DFT results

compound  space group  theory  formation energy [eV per atom]
LaAgSeS  P3m1  LDA  -1.32
Sc2O2Te  #164  PBEsol  -2.78
NbPtGa  #216  r2SCAN  -0.73
SrRu2Si2  #139  HSE06  -0.79